DFT results

Crystal & Space group & Theory & Theoretical band gap Eg [eV] \\
\hline
Cs2NaLiSe2 & P-4m2, no. 115 & TM & 2.4 \\
Ga2Al2TeSe5 & Cm, no. 8 & DD-r2SCANH & 2.2 \\